Computed values

ordered Al<sub>0.25</sub>In<sub>0.75</sub> (space group No. 221)
functional: r2SCAN
remark: doubtful: it includes the strain energy of another functional's geometry
energy of formation: 0.16 eV/atom

half-Heusler HfNiSi
functional: PBEsol
calculated smallest direct gap: 1.077 eV

WSeTe (space group P-3m1), sheet, 3 layers
functional: GLLB-SC
hole mass (harmonic mean over directions): 0.800 m_e

orthorhombic ZnSb(010), 11.7 Å slab
functional: HSE06@PBE
calculated band gap: 0.82 eV
measured: bulk ZnSb (Pbca): band gap = 0.56 eV

cadmium manganese bromide (CdMnBr<sub>4</sub>), 2D sheet
functional: PBE
largest spin moment on one atom: 4.306 μB

niobium rhenium silicide (NbReSi<sub>4</sub>) (space group No. 12)
functional: PBE
energy of formation: -0.43 eV/atom

Ag3Pt (space group Pm-3m), (111) surface, 6.9 Å film
functional: LDA
remark: doubtful
density of states within about 0.2 eV of the Fermi level: 0.181 states/eV per atom

ilmenite-type MgGeO<sub>3</sub>(0001), 18.3 Å slab
functional: LDA
ionization energy: 5.97 eV

intermetallic MnFeNi (space group No. 47)
functional: PBEsol
remark: doubtful
net moment: 0.76 μB/atom

epsilon-FeSi(001) (space group No. 198), 8.9 Å slab
functional: SCAN
remark: doubtful
work function: 4.64 eV

C54 TiSi<sub>2</sub>, neutral Si monovacancy, cell size N<sub>atoms</sub> = 36
functional: r2SCAN
density of states within about 0.4 eV of the Fermi level: 0.404 states/eV per atom

delta′-Ti2N (space group I41/amd), neutral O interstitial, 30-atom cell, Ti-rich
functional: MACE-MPA-0 (machine-learned potential)
defect formation energy: -4.75 eV